{"formula": "C16H13BrN2O4S", "sg": "#2", "xc": "r2SCAN+rVV10 shifted to the HSE06 gap", "n(0)": 1.89, "electronic dielectric constant": 3.56, "n(589 nm)": 2.00, "long-wavelength refractive-index anisotropy": 0.548, "optical anisotropy Δn (589 nm)": 0.718, "Abbe value": 7.4}